Simulation summary

We ran r2SCANh on Ag23GaBAs7S32 (Cm) and found that its calculated Eg is 1.06 eV.